DFT results

## aqueous conversion of [Sn(C6H4O2)(H2O)2] (distorted seesaw, singlet, ligand bound by 2 phenolic O) to [Sn(C6H4O2)] (bent, singlet, ligand bound by 2 phenolic O), balanced by liquid water; ligand, in any protonation state: catecholate
r²SCAN-D4/SMD//B3LYP-D4 with no outer waters results
remark: not checked against measurements
ΔG° at 25 °C: 13.2 kJ/mol

## one Al adatom on free-standing monolayer 1H-MoS2 with two S vacancies, one per face at the closest possible separation, under 2% biaxial tensile strain
HSE06+rVV10 on r²SCAN+rVV10 geometries results
remark: the same calculation in r2SCAN+rVV10 missed its lab check
depth of the deepest binding site below the free-atom energy (positive if bound): 3.42 eV
ETS − E_free atom for penetration through the sheet: -1.71 eV
energy at the most stable site relative to an adatom on the pristine sheet: -1.39 eV
ΔETS for passing through the sheet (ref. adatom on pristine sheet): 0.32 eV

## melt-quenched amorphous InGaZnO4 (quench rate 3 K/ps), O atom (bonded to 2 In, 1 Ga and 1 Zn; 3.77 Å from the defect) at an O vacancy (charge +2; the missing O was bonded to 3 In; nearest metals In at 2.2 Å, In at 2.3 Å, In at 2.4 Å, Zn at 2.8 Å and Ga at 3.4 Å)
r2SCAN meta-GGA results
remark: not checked against measurements; a learned potential made the glass; includes a lasting rearrangement of the glass; without the cell's charged background, about 0.2 eV higher per unit of positive charge; with the core hole its sign may differ
initial-state chemical shift of the O 1s binding energy from its mean in the defect-free film: 0.66 eV
initial-state chemical shift of the O 1s XPS binding energy from the same atom's defect-free value: 0.48 eV

## Y2O3(111) (bixbyite, clean surface), surface Y atom (bonded to 5 O; 0.8 Å below the surface's top heavy atom; one of 12 alike)
r²SCAN+rVV10 results
shortest Y–O bond length: 2.18 angstrom
distance from Y to its farthest bonded O neighbor: 2.40 angstrom

## Pt(CH2CHCH2)2/SiCl4/H2 thermal ALD process for PtSi on Si-terminated PtSi(011) (b < a < c), doses: 10 Pa for 2 s then 100 Pa for 10 s then 100 Pa for 10 s, with 5 s purges
a mean-field microkinetic model on rev-vdW-DF2 (worse than guessing on published processes) results
remark: this model missed its lab check; growth from the precursor alone may be false; the model has no sink for the precursor's carbon, so any that stays limits growth; saturation is unsure, as dense layers rebuild the surface; self-limited growth, off the film's composition
net growth per cycle (GPC) of Pt at 400 °C: 3.6 atoms/nm²
net growth per cycle (GPC) of Si at 400 °C: 0.066 atoms/nm²

## fragmentation of adsorbed W(OH)F4 into WF4 and OH adspecies on Si-terminated t-WSi2(112)
rev-vdW-DF2 results
length of the breaking W-O bond in the transition state: 2.98 angstrom
magnitude of the TS imaginary frequency with the slab atoms held fixed: 53 cm^-1
net Bader charge of the adsorbate at the transition state: -1.51 e
zero-point vibrational energy correction to the forward reaction barrier: -0.03 eV

## C interstitial at the 53° asymmetric GB (12 -10 -2 3)/(-4 -6 10 13) in hcp Ru, site at rank 1 of 123 in descending stability according to a machine-learned interatomic potential, solute atoms per area 0.77 nm⁻²
DFT (PBEsol) results
remark: not checked against measurements
solute segregation energy with respect to the most stable solute site in bulk Ru (negative for attraction): -1.64 eV

## gaseous HfBr2⁻, doublet, anion of: hafnium dibromide
ωB97X-D3(BJ) results
harm. freq. (mode 1/4, ascending): 34 cm^-1
harm. freq. (mode 2/4, ascending): 35 cm^-1
harm. freq. (mode 3/4, ascending): 192 cm^-1
harm. freq. (mode 4/4, ascending): 239 cm^-1